{"formula": "orthorhombic beryllium silicon nitride", "case": "interstitial Mg atom", "xc": "r²SCAN", "computed Eg with one added Mg atom [eV]": 2.73}